Computed values

Calculations on the (001) surface of Pt2Cu (Cmcm) (3.9 Å film) with HSE06 (remark: doubtful: it includes the strain energy of another functional's geometry) yield a surface energy of 2.00 J/m2.